Calculated properties

Task: estimate the RPBE on rescaled r²SCAN geometries result for cleavage through a sheet of Ca on Mo sites in the (100) plane of Mo (Im-3m) (2.52 Ca per nm² or 1 per 4 primitive cells of the plane, neutral cell, cut between atomic planes 1.58 Å apart) (remark: not checked against measurements; may be of another magnetic state).
Answer: relaxed work of separation W_sep (both surfaces combined) 4.21 J/m²

Q: What does HISS give for nitrogen on the oxygen site near the Al₂O₃/Al₀.₂₅Ga₀.₇₅N(0001) interface (2.9 Å into the amorphous Al2O3 from interface 2, the N face, (000-1), of Al0.25Ga0.75N against Al2O3, at a site bonded to 3 Al, Fermi level at the VBM of Al0.25Ga0.75N, against N2 molecules and O2 molecules) (remark: one site in one model; not converged with the cell's size; its depth differs with its charge; not checked against measurements)?
A: The ΔE_f, charge state +2 is 2.95 eV.